rhombohedral Zn2Cd2MgO5 [No. 160], biaxial ε_∥ = +1%, (10-10) plane
functional: SevenNet-0+D3(BJ) (machine-learned potential)
remark: without LO-TO splitting
highest phonon wavenumber at q = 0 (without LO–TO splitting): 566 1/cm

orthorhombic Al3Ga2Sb3As2 [No. 44]
functional: PBEsol
remark: without LO-TO splitting
highest phonon wavenumber at q = 0 (without LO–TO splitting): 338 1/cm

orthorhombic SnPbIn2KRb [No. 44]
functional: HSE06
Rb2In2PbSn–K2In2PbSn mixing energy (P4mm endmembers as reference): 1.445 meV atom⁻¹

cubic LaKCsFrI6 [No. 216]
functional: rev-vdW-DF2
volume: 52 Å³/atom

monoclinic magnesium metavanadate (MgV2O6) [No. 12]
functional: RS-DDH
calculated energy band gap: 5.0 eV

tetragonal Cu3NiZr4 [No. 123]
functional: PET-OMat-S (machine-learned potential)
lowest zone-centre optic mode frequency (negative when imaginary): 48.31 1/cm

CsSr2F5 [I4/mmm]
functional: r²SCAN
conduction-band effective mass: 0.54 m_e

BaCaMg2 [P4/mmm], on the lattice of BaSrMg2
functional: r²SCAN
mean density of states in a window of roughly ±0.2 eV centred on E_F: 0.932 states/eV per atom
average electron speed at the Fermi level: 4.022 10⁵ m/s

hexagonal NiPdV [No. 187]
functional: r2SCAN+rVV10
volume: 13 Å³/atom

rhombohedral Ga5PAsSb3 [No. 160], under uniaxial strain of +1.5% in the [11-20] direction
functional: r2SCAN+D4
volume: 26 Å³/atom

tetragonal ordered ZnS0.2Te0.8 [No. 82]
functional: DD-PBE0
calculated smallest direct gap: 2.125 eV

rhombohedral ordered Mg0.2Cd0.8Se [No. 160], biaxial ε_∥ = +2.4%, (0001) plane
functional: mTASK
calculated smallest direct gap: 2.353 eV